DFT results

KRhS2 (R3m) | DFT (r2SCAN) | volume 20.1 Å^3/atom
InTlF6 (R-3) | SevenNet-0 (machine-learned potential) | elastic tensor component C44 26.97 GPa | Voigt-Reuss-Hill Poisson ratio ν_VRH 0.180 | longitudinal sound velocity v_l (polycrystalline) 2.709 km/s | S-wave velocity of the polycrystalline material 1.693 km/s | Θ_D (elastic) 217.5 K